{"compound": "tetragonal MgPd14Sb", "space_group": "P4/mmm, No. 123", "system": "point defect Pt_{Pd} (site 1 of 5), 1 out of 28", "method": "vdW-DF-cx", "mean density of states in a window of roughly ±0.4 eV centred on EF [states/eV per atom]": 1.195}
{"compound": "tetragonal CaFe4Si4Zr", "space_group": "P4/mmm, No. 123", "system": "neutral point defect Va_{Zr}, 40-atom simulation cell", "method": "r²SCAN", "remark": "doubtful: it relaxed to a cell whose proportions differ from the given one's by over 8%", "mean density of states in a window of roughly ±0.4 eV centred on EF [states/eV per atom]": 0.494, "spin polarisation of the electronic states near the Fermi level [%]": 8.74, "total spin magnetic moment of the cell [μ_B]": 37.06, "max. atomic spin moment ms [μ_B]": 2.486}
{"compound": "HfNi3Ge2", "space_group": "P63/mmc", "method": "r²SCAN", "mean density of states in a window of roughly ±0.4 eV centred on EF [states/eV per atom]": 0.553}
{"compound": "tetragonal AgBaGaMg2", "space_group": "I4mm, No. 107", "method": "HSE", "mean density of states in a window of roughly ±0.4 eV centred on EF [states/eV per atom]": 0.505}
{"compound": "Sc2Ni12P7", "space_group": "P-6", "system": "Hf substituting for Sc (15-fold site), 1 in 4", "method": "MS1", "mean density of states in a window of roughly ±0.4 eV centred on EF [states/eV per atom]": 0.492}
{"compound": "trigonal Au2InLa3Mg3", "space_group": "P31m, No. 157", "method": "HISS", "mean density of states in a window of roughly ±0.4 eV centred on EF [states/eV per atom]": 0.612}
{"compound": "cubic Mn3Si (trimanganese silicide)", "space_group": "Fm-3m, No. 225", "system": "point defect Cr_{Si}, 1 out of 8", "method": "GGA-PBEsol", "remark": "doubtful", "mean density of states in a window of roughly ±0.4 eV centred on EF [states/eV per atom]": 0.945}
{"compound": "trigonal Au3CuSn4", "space_group": "P-3m1, No. 164", "system": "neutral point defect Va_{Au} (site 3 of 4), 48-atom simulation cell", "method": "GGA-PBEsol", "mean density of states in a window of roughly ±0.4 eV centred on EF [states/eV per atom]": 0.361}
{"compound": "tetragonal Au2CrPd", "space_group": "P4/mmm, No. 123", "method": "GGA-PBEsol", "mean density of states in a window of roughly ±0.4 eV centred on EF [states/eV per atom]": 0.675, "spin polarisation of the electronic states near the Fermi level [%]": 80.42, "max. atomic spin moment ms [μ_B]": 3.584}
{"compound": "rhombohedral Fe3Ga2", "space_group": "R-3m, No. 166", "system": "point defect Sn_{Ga}, 1 out of 14", "method": "GGA-PBEsol", "mean density of states in a window of roughly ±0.4 eV centred on EF [states/eV per atom]": 0.690, "spin polarisation of the electronic states near the Fermi level [%]": -30.05, "total spin magnetic moment of the cell [μ_B]": 43.07, "max. atomic spin moment ms [μ_B]": 2.303}
{"compound": "hexagonal Ca6CuGa6PdSn4", "space_group": "P-62m, No. 189", "method": "GGA-PBEsol", "mean density of states in a window of roughly ±0.4 eV centred on EF [states/eV per atom]": 0.319}
{"compound": "orthorhombic Ag2Pd2Sr7", "space_group": "Imm2, No. 44", "system": "neutral point defect Va_{Ag} (8-fold site), 33-atom simulation cell", "method": "HSE", "mean density of states in a window of roughly ±0.4 eV centred on EF [states/eV per atom]": 0.517}